| compound | space group | theory | result | experiment |
|---|---|---|---|---|
| CaPdSn | Pnma | GGA-PBE | density 6.34 g/cm³; energy above competing phases -47 meV/atom; cohesive energy 3.73 eV/atom; states at Fermi level 0.41 per eV per atom | - |
| rhombohedral iron trifluoride | - | PBE+U | density 3.30 g/cm³ | density 3.52 g/cm³ (D0_12) |
| Ga2PdS4 | I4/m | r²SCAN+rVV10 | density 4.34 g/cm³; energy above competing phases 27 meV/atom; cohesive energy 3.95 eV/atom | - |
| Ti4CN3 | Pm-3m | r²SCAN | density 5.30 g/cm³; energy above competing phases 5 meV/atom; cohesive energy 6.82 eV/atom; states at Fermi level 0.36 per eV per atom | - |
| Bi2HgNa4O8 | P2 | r²SCAN | density 6.53 g/cm³; energy above competing phases 30 meV/atom; cohesive energy 3.40 eV/atom | - |
| Ga2Pd3 | Pnma | GGA-PBE | density 10.03 g/cm³; energy above competing phases 34 meV/atom; cohesive energy 3.88 eV/atom; states at Fermi level 0.32 per eV per atom | - |
| LaRh4In4 | I4/mmm | r²SCAN | density 9.55 g/cm³; cohesive energy 4.50 eV/atom; states at Fermi level 0.48 per eV per atom | - |
| AlLaMn | Amm2 | r²SCAN | density 5.05 g/cm³; energy above competing phases 86 meV/atom; cohesive energy 3.81 eV/atom; states at Fermi level 0.46 per eV per atom | - |
| CdLiN6Re3 | R3 | GGA-PBE | density 10.19 g/cm³; energy above competing phases 2 meV/atom; cohesive energy 5.37 eV/atom | - |
| AsCsMg | P4/nmm | GGA-PBE | density 3.97 g/cm³; energy above competing phases -131 meV/atom; cohesive energy 2.39 eV/atom | - |
| H3LiMn2O6 | Cm | r²SCAN | density 3.66 g/cm³; cohesive energy 4.38 eV/atom | - |
| OsSiU2 | I4/mmm | r²SCAN | density 16.47 g/cm³; energy above competing phases 187 meV/atom; cohesive energy 6.17 eV/atom; states at Fermi level 1.19 per eV per atom | - |
| AuF6Fe | Fm-3m | r²SCAN+U | density 4.73 g/cm³; energy above competing phases 113 meV/atom | - |
| MgSn7 | Fm-3m | GGA-PBE | density 6.52 g/cm³; energy above competing phases 66 meV/atom; cohesive energy 2.93 eV/atom; states at Fermi level 0.54 per eV per atom | - |
| Ag2PdPt | R-3m | r²SCAN+rVV10 | density 13.66 g/cm³; cohesive energy 4.30 eV/atom; states at Fermi level 0.405 per eV per atom | - |
| kesterite-type Ag2GeSe4Zn | - | r²SCAN+rVV10 | density 5.69 g/cm³; energy above competing phases 6 meV/atom; cohesive energy 3.24 eV/atom | - |